As dangling bond (backed by two Ga and one As) near the interface of Al2O3 on As-terminated GaAs(001), 1.2 Å into the GaAs from interface 2, the lower As-terminated (001) face of GaAs against Al2O3, Fermi level at the VBM of GaAs, against H2 molecules; HISS (remark: one site in one model; not checked against measurements); E_form(q = -1) with respect to the H-passivated site 0.39 eV
Ca + Tl system (two neutral atoms in free space), lowest electronic state found, relative to the separate atoms; scalar-relativistic LDA (remark: not checked against measurements; lacks spin-orbit coupling, which matters here); E_int at R = 1.6 Å 18.10 eV; E_int at R = 1.8 Å 8.560 eV; E_int at R = 2 Å 3.790 eV; E_int at R = 2.2 Å 1.373 eV; E_int at R = 2.4 Å 0.194 eV; E_int at R = 2.6 Å -0.393 eV
CH3OH adsorbed on Mo(110) precovered with 6.2 Br per nm², 1.12 nm² cell; rev-vdW-DF2; net charge of the adsorbed species by Bader analysis -0.01 e; work function change upon adsorption, ΔΦ -0.36 eV; upper end of the adsorbate's harmonic vibrational spectrum 3407 1/cm
pristine am-InGaZnO4 surface, O atom (in HO2; bonded to O, and to Zn of the surface; accepting an H bond from O) of reacted H2O2 (split into HO2 (on Zn) and H (on O)), coverage 0.86 per nm²; r2SCAN ΔSCF on r2SCAN+rVV10 geometries (remark: its lab check passed, but had no case like this; one small patch, and a learned potential made the glass; other products may be lower; less sure, as electrons probably drifted into a level that the hole pulls down); EB(O 1s) (adsorbate-free surface E_vac = 0, calibrated to one experimental line) 538.10 eV; ΔBE(O 1s) vs. the substrate peak 2.06 eV; O 1s final-state shift vs. the substrate line 0.77 eV
Ga-Zn-O in the amorphous phase (Ga:Zn at. ratio 1:5), O vacancy (charge +1; the missing O was bonded to 1 Ga and 2 Zn; nearest metals Ga at 1.7 Å, Zn at 1.9 Å, Zn at 2.3 Å, Zn at 3.3 Å and Zn at 3.6 Å); LAK on r2SCAN geometries (remark: not checked against measurements; a learned potential made the glass; the structure isn't a minimum in HSE06; this form is never the stable one in HSE06); RMS field spread σB of the whole In, Ga and H EPR hyperfine pattern about its center of gravity 70.8 mT; standard deviation of the full EPR spectrum due to In, Ga and H hyperfine splittings excluding the largest-contributing nucleus 0.6 mT; spin participation ratio (as a fraction of a cell of about 150 atoms) 0.048
the gas-phase reaction TiMe4 + H2S → TiMe3(SH) + CH4; CCSD(T)//PBE0-D3(BJ) (remark: not checked against measurements; the barrier from the reactants' complex may be much higher); HTS − ΣH(separated reactants) at 298 K, one step 36.3 kJ/mol
decomposition of adsorbed RuO(acac) to adsorbed Ru(acac) and an adsorbed O atom on Ru(0001), acac: acetylacetonate; r2SCAN+rVV10//rev-vdW-DF2 (remark: this method puts whole depositions too far uphill); ΔEr (each adsorbed species calculated separately) -0.20 eV
orthorhombic Rh2Si (No. 62); PBEsol + defect scattering theory (remark: not checked against measurements; this defect holds the excess only below a site fraction of about 2e-08 at 400 °C); Δρ0 per at.% excess Si, Rh(4c)-vacancy-compensated, dilute limit, site with NN Si at 2.39 Å 106 μΩ cm
vacant O site near the boundary between non-crystalline HfO2 and non-crystalline Al2O3, 5.5 Å into the amorphous HfO2 from interface 1, total charge +1, reaction: H in the O vacancy → the vacancy + H on a nearby anion; hybrid DFT (HSE06) (remark: one path at one site in one model; not checked against measurements); forward activation energy 3.04 eV; reverse activation energy 1.03 eV; reaction energy ΔEr (EFS − EIS) 2.01 eV
S atom occupying one Sc site at a Σ11 (113)/[1-10] symmetric tilt grain boundary in Cu3Au-type Al3Sc, one solute atom per 1.11 nm²; DFT (r2SCAN) (remark: not checked against measurements); change in ideal work of separation per segregant atom, Rice-Wang thermodynamic model, segregant at its most favourable site on either fracture surface (negative if embrittling) -1.91 eV; areal change in separation energy caused by the solute, for the most favorable site on either fracture surface -0.28 J/m²; energy to transfer the solute from a substitutional site in bulk Al3Sc to its most stable site on either fracture surface -3.57 eV
amorphous phase of In-Ga-Zn-O with 4:1:1 cation stoichiometry, O atom (bonded to 2 In, 1 Ga and 1 Zn; 3.04 Å from the defect) at an O vacancy holding two H (charge +2; as one H on metal and a hydroxyl; the missing O was bonded to 2 In, 1 Ga and 1 Zn; nearest metals In at 1.6 Å, Ga at 2.4 Å, In at 2.5 Å, Zn at 2.8 Å and In at 3.7 Å); LAK on r2SCAN geometries (remark: such values missed their lab check; a learned potential made the glass; the sign means little, as η is near 1); ¹⁷O C_Q -1.89 MHz
an isolated pair of neutral Se and Os atoms, lowest electronic state found, head-on collision, by centre-of-mass energy; scalar-relativistic CCSD(T) (remark: not checked against measurements; lacks spin-orbit coupling, which matters here); closest-approach distance at 1 eV 1.772 angstrom; closest-approach distance at 3 eV 1.708 angstrom; closest-approach distance at 10 eV 1.574 angstrom; closest-approach distance at 30 eV 1.392 angstrom; closest-approach distance at 100 eV 1.152 angstrom
hexagonal BN, point defect W_B; hybrid DFT (HSE06); most positive stable charge 2 e
gas-phase reaction GaMeCl2 → GaCl2 + Me; PBE0-D3(BJ); Ga-C bond distance to the departing ligand in the reactant complex 1.930 angstrom; sum of Wiberg-Mayer bond orders to the leaving ligand 0.90; compliance-based force constant of the bond that breaks 253 N/m; QTAIM charge of the leaving ligand in the reactant -0.30 e; De (frozen fragment geometries) 351 kJ/mol
interstitial H in a non-crystalline In-Ga-Zn mixed oxide (In:Ga:Zn = 5:1:6 by moles of metal), 162-atom sample no. 3; HISS (remark: a learned potential made the glass; not checked against measurements); conduction band minimum minus the (+1/-1) transition level from the lowest formation energy over sites in each charge state (only the hydride included for -1) -0.73 eV; E_CBM − ε(+1/-1), each charge state in its own ground-state site -0.45 eV
polar Pca2_1 Hf0.5Zr0.5O2(001) slab between the B faces of two ZrB2(0001) electrodes shorted together, 8 cation planes thick, ordered alloy, AlB2-type ZrB2 strained to fit the film, abrupt single-domain model, polarization counted from cubic fluorite; TASK on r2SCAN+rVV10 geometries (remark: the same calculation in HSE06 missed its lab check); conduction-band offset from the electrode Fermi level (P away from the interface) 2.35 eV; Φn (P pointing toward the interface) 2.81 eV; p-type Schottky barrier with polarisation pointing away from the interface 3.03 eV; hole Schottky barrier height with polarization pointing toward the interface 2.58 eV
vacancy-compensated Ba-doped Hf0.5Zr0.5O2 (monoclinic, P21/c) with 6.25% Ba on cation sites and 3.12% vacancies on O sites, clamped to the polar phase's (001) plane at -2% biaxial strain, in its own lowest orientation, one quasi-random Hf15Zr15Ba2O62 cell; r2SCAN+rVV10; effective CN of O 3.2; mean bond length at O sites 2.115 angstrom
C15 Laves phase BaPd2 (Fd-3m), r2SCAN structure; r2SCAN + Boltzmann transport with a constant mean free path (remark: this method missed its lab check; the mean Hall coefficient's sign depends on the scattering that is assumed); low-field ordinary Hall constant at 295 K (positive if hole-like) -35.2 ×10⁻¹⁰ m³/C
orthorhombic In2Ba (No. 74), axes a < b < c; DFT (r2SCAN); a 5.279 angstrom; length of lattice vector b 8.608 angstrom; unit cell dimension c 8.616 angstrom
Pca2₁ ZrO2 with 6.25% Y on cation sites, compensated by vacancies on 1.56% of O sites, (001) film at 0% biaxial strain, one quasi-random Zr30Y2O63 cell, single domain, axis 1 the long one and 3 along the polarization as counted from fluorite; DFT-PBEsol (remark: not checked against measurements); 33 component of the piezoelectric stress tensor e -1.39 C/m2; 31 component of the piezoelectric stress tensor e -1.14 C/m2; 32 component of the piezoelectric stress tensor e -1.64 C/m2; 15 component of the piezoelectric stress tensor e -0.18 C/m2; 24 component of the piezoelectric stress tensor e 0.75 C/m2
pristine TiN(100), ordered monolayer of the carboxylic acid C9H18O2 (R-COOH → RCOO* + ½ H2, R = octyl), 4.48 molecules per nm², 2 per cell; r2SCAN+rVV10 on rev-vdW-DF2 geometries (remark: not checked against measurements); grafting energy per molecule from the vapour onto the ungrafted surface (favourable when negative) -3.15 eV; work function of the bare surface 2.79 eV
amorphous HfO2 surface with an OH density of 6.7 nm⁻², reaction O-[C5H13O2Si]* + Hf(OtBu)4 → O-Hf(OtBu)3* + [C5H13O2Si]OtBu* (Hf(OtBu)4 = tetrakis(tert-butoxo)hafnium) at a full inhibitor layer of trimethoxy(propyl)silane (bound by Si(nPr)(OMe)3 + H* → SiC5H13O2* + CH4O; 2.5 per nm²), less one molecule per cell,, 1.19 nm² cell, gas at 10 Pa; transition-state theory on HSE06-D3(BJ)//r2SCAN+rVV10 (remark: not checked against measurements; an unconfirmed saddle; crowded by its periodic images; one patch of a glass that a learned potential made; the product can fall back, so it assumes a further step that takes 1 s; with estimated vibrations); log10 of the net rate per site in s⁻¹ at 150 °C, ignoring competing reactions -27.6; log10 of the net rate per site in s⁻¹ at 250 °C, ignoring competing reactions -26.4; log10 of the net rate per site in s⁻¹ at 350 °C, ignoring competing reactions -25.6
tetragonal BaTiO3 (P4mm), interstitial Ni, with the pure elements as reservoirs; r2SCAN with HSE06 band edges (remark: the perfect host is probably unstable at 0 K; a lower state may be missing; not checked against measurements); E_form (EF at midgap) 0.99 eV; defect charge state q (EF at midgap) 2 e
amorphous In-Ga-Zn oxide (In:Ga:Zn = 2:3:1), Ga atom (neighbours O at 1.82, 1.84 and 1.84 Å; nearest metal Ga at 3.16 Å; 1.8 Å from the defect) with the most spin in its sphere at an O vacancy (charge +1; the missing O was bonded to 1 In and 2 Ga; nearest metals Ga at 1.8 Å, In at 2.1 Å, Ga at 2.6 Å, Ga at 3.4 Å and Ga at 3.7 Å); LAK on r2SCAN geometries (remark: not checked against measurements; a learned potential made the glass; the isotropic part lacks core polarization; this form is never the stable one in HSE06); ⁶⁹Ga isotropic hyperfine coupling constant 944 MHz; ⁶⁹Ga hyperfine tensor eigenvalue closest to zero 893 MHz; ⁶⁹Ga hyperfine tensor eigenvalue of second-largest magnitude 895 MHz; ⁶⁹Ga hyperfine tensor eigenvalue of greatest magnitude 1044 MHz